DFT results

compound	system	functional	remark	result
antipolar orthorhombic (Pbca) Hf₀.₅Zr₀.₅O₂ doped with 12.5 cat.% Si	0 GPa, Hf₁₄Zr₁₄Si₄O₆₄ quasirandom supercell, single configuration	r2SCAN+rVV10	-	effective coordination number of Si 4.4; average bond length of Si 1.708 Å; effective coordination number of Hf 6.6; average bond length of Hf 2.127 Å; effective coordination number of Zr 6.5; average bond length of Zr 2.134 Å
antipolar orthorhombic (Pbca) ZrO₂ doped with 9.38 cat.% Si	0 GPa, Zr₂₉Si₃O₆₄ quasirandom supercell, single configuration	r2SCAN+rVV10	-	effective coordination number of Si 4.5; average bond length of Si 1.728 Å; effective coordination number of Zr 6.7; average bond length of Zr 2.143 Å; effective coordination number of O 3.0; average bond length of O 2.064 Å
antipolar orthorhombic (Pbca) Hf₀.₅Zr₀.₅O₂ doped with 6.25 cat.% Si	in-plane lattice fixed to the polar phase's (111) plane at 0% biaxial strain, most stable orientation of this phase, one Hf₁₅Zr₁₅Si₂O₆₄ special quasirandom structure	r2SCAN+rVV10	-	effective coordination number of Si 4.3; average bond length of Si 1.725 Å; effective coordination number of Hf 6.7; average bond length of Hf 2.133 Å; effective coordination number of Zr 6.7; average bond length of Zr 2.148 Å
polar orthorhombic (Pca21) HfO2 with Si on 6.25% of the cation sites	(001) film at -3% biaxial strain, one quasi-random Hf30Si2O64 cell	r2SCAN+rVV10	-	effective coordination number of Si 4.7; average bond length of Si 1.742 Å; effective coordination number of Hf 6.7; average bond length of Hf 2.106 Å; effective coordination number of O 3.1; average bond length of O 2.061 Å
tetragonal (P42/nmc) Hf₀.₅Zr₀.₅O₂ co-doped with La on 12.5% and Si on 6.25% of the cation sites, with compensating vacancies on 3.12% of the O sites	0 GPa, Hf₁₃Zr₁₃La₄Si₂O₆₂ quasirandom supercell, single configuration	r2SCAN+rVV10	the tetragonal cell is distorted, and is tetragonal only on average	effective coordination number of Si 4.0; average bond length of Si 1.643 Å; effective coordination number of O 3.1; average bond length of O 2.102 Å
zb-Al₀.₇₅Sc₀.₂₅N:Zn,Si with Zn on 8.33% and Si on 8.33% of cation sites	0 GPa, Al₂₈Sc₁₂Si₄Zn₄N₄₈ quasirandom supercell, single configuration	r2SCAN+rVV10	-	effective coordination number of Si 3.9; average bond length of Si 1.781 Å; effective coordination number of N 3.7; average bond length of N 1.919 Å
polar orthorhombic (Pca2_1) Hf₀.₅Zr₀.₅O₂, Al on 6.25% of cation sites, Si on 3.12% of cation sites, compensating O vacancies on 1.56% of O sites	0 GPa, Zr₁₅Hf₁₄Al₂SiO₆₃ quasirandom supercell, single configuration	r2SCAN+rVV10	the polar phase is strongly distorted	effective coordination number of Si 5.8; average bond length of Si 1.807 Å; effective coordination number of O 3.1; average bond length of O 2.089 Å
m-phase ZrO₂ (P21/c) with a silicon content of 12.5% of all cations	0 GPa, Zr₂₈Si₄O₆₄ quasirandom supercell, single configuration	r2SCAN+rVV10	the monoclinic phase is strongly distorted; a more distorted form of the stress-free monoclinic phase is lower	effective coordination number of Si 4.4; average bond length of Si 1.705 Å; effective coordination number of Zr 6.3; average bond length of Zr 2.122 Å; effective coordination number of O 2.7; average bond length of O 2.017 Å
tetragonal (P42/nmc) HfO2 with Si on 12.5% of the cation sites, with the dopants clustered on neighbouring sites	stress-free, Hf28Si4O64 cell	r2SCAN+rVV10	the tetragonal cell is distorted, and is tetragonal only on average	effective coordination number of Si 4.6; average bond length of Si 1.710 Å; effective coordination number of Hf 6.6; average bond length of Hf 2.127 Å; effective coordination number of O 2.9; average bond length of O 2.029 Å
polar orthorhombic (Pca2_1) Hf₀.₅Zr₀.₅O₂, Gd on 6.25% of cation sites, Si on 3.12% of cation sites, compensating O vacancies on 1.56% of O sites	0 GPa, Zr₁₅Hf₁₄Gd₂SiO₆₃ quasirandom supercell, single configuration	r2SCAN+rVV10	-	effective coordination number of Si 4.0; average bond length of Si 1.680 Å; effective coordination number of O 3.2; average bond length of O 2.107 Å
rutile-type TiO₂ with 1 Si substituted for Ti per 8 formula units	(101) thin film commensurately strained to IrO₂, film space group P-1	r2SCAN+rVV10	not checked against measurements	effective coordination number of Si 5.9; largest silicon shift from the ideal position 0.00 Å; largest oxygen shift from the ideal position 0.16 Å
rock-salt Al₀.₇₅Sc₀.₂₅N co-doped with 2.08 at.% Zn and 2.08 at.% Si (cation basis)	0 GPa, Al₃₄Sc₁₂SiZnN₄₈ quasirandom supercell, single configuration	r2SCAN+rVV10	-	effective coordination number of Si 6.0; average bond length of Si 1.962 Å; effective coordination number of N 5.8; average bond length of N 2.073 Å